Q: What does r²SCAN+rVV10 give for orthorhombic Zr2Sc3 in Cmcm?
A: The volume per atom is 23.8 Å³ per atom.

Task: estimate the r²SCAN+rVV10 result for monoclinic Sn5Hf3S12 in Pm.
Answer: volume per atom 23.7 Å³ per atom

Task: estimate the DFT-HSE06 result for In3AlO6 in R-3.
Answer: volume per atom 11.8 Å³ per atom

Task: estimate the r²SCAN+U result for orthorhombic V2GdO4 in Fddd.
Answer: volume per atom 11.5 Å³ per atom

Q: What does r²SCAN+rVV10 give for tetragonal Sn2Ta5Ge in I4/mcm?
A: The volume per atom is 17.9 Å³ per atom.

Q: What does r²SCAN+U give for orthorhombic Ti8Fe4GdCa2NaO24 in Pmm2?
A: The volume per atom is 10.7 Å³ per atom.

Task: estimate the DFT-r2SCAN result for trigonal ScCuTe2 in P3m1.
Answer: volume per atom 26.0 Å³ per atom

Task: estimate the DFT-HSE06 result for tetragonal CuBO2 in I-42d.
Answer: volume per atom 8.0 Å³ per atom